First-principles data

| Compound | Symmetry | Functional | Remark | Energy of mixing from SrFeO3 and LaFeO3 in the Pm-3m structure [meV/atom] |
|---|---|---|---|---|
| cubic SrLaFe2O6 | #225 | r2SCAN+rVV10 | doubtful: the cell and its end members may not have kept one structure | -45.10 |